Calculated properties

Compound	Symmetry	System	Theory	Remark	Result
SrCa3Ge2	Pmc21	interstitial Ge, in the growth that favours it most	r2SCAN with HSE06 band edges	further charges may be stable	formation energy with Fermi level at valence band top (charge +3) 2.25 eV; formation energy with Fermi level at valence band top (charge +2) 1.27 eV; formation energy with Fermi level at valence band top (charge +1) 1.35 eV; formation energy with Fermi level at valence band top (charge 0) 1.76 eV; formation energy with Fermi level at valence band top (charge -1) 2.63 eV; formation energy with Fermi level at valence band top (charge -2) 3.38 eV
SrMg2As2	P-3m1	(10-11) surface, ending in Mg over As, from the bulk band edges	r2SCAN+rVV10	-	electron affinity 2.23 eV
Ti8S3	C2/m	(001) surface, ending in S (out of Ti2S) over Ti and, on the other side, ending in 2 Ti (out of Ti2S) over S	r2SCAN meta-GGA	-	mean surface energy 1.65 J/m²; mean tensile surface stress averaged over directions 0.4 N/m
2H-WSe2	P63/mmc	O on Se's site next to Re on W's site	HSE06 hybrid DFT	the donor level of Re_W is probably too deep	binding energy (positive if they attract) (Fermi level at the valence band's top) -0.28 eV; binding energy (positive if they attract) (Fermi level at mid-gap) -0.28 eV; binding energy (positive if they attract) (Fermi level at the conduction band's bottom) -0.15 eV; binding energy (positive if they attract) (between neutral defects) -0.13 eV
GaInZnO4	R3m	erbium atom occupying an indium lattice site	DD-RSH-CAM	-	zero phonon line (electron capture at charge +1) 3.41 eV; relaxation energy (electron capture at charge +1) 1.32 eV; mean phonon energy (electron capture at charge +1) 41 meV; lower bound on the Huang Rhys factor (electron capture at charge +1) 32.5; classical barrier to nonradiative capture (electron capture at charge +1) 0.82 eV; emission peak if radiative (electron capture at charge +1) 2.08 eV
AgAlGe2O6	C2/c	Ag vacancy	DD-RSH-CAM	further charges may be stable	transition level above valence band (0/-1) 1.66 eV; transition level below conduction band (0/-1) 3.86 eV
B2Ca2O7Si	P-421m, tetragonal	Va_Si	r2SCAN with HSE06 band edges	further charges may be stable	unpaired electrons (charge -4) 0.00
AsSbSe3	Pnma, orthorhombic	Ge_As	r2SCAN+rVV10 with HSE06 band edges	-	unpaired electrons (charge 0) 1; unpaired electrons (charge -1) 0.00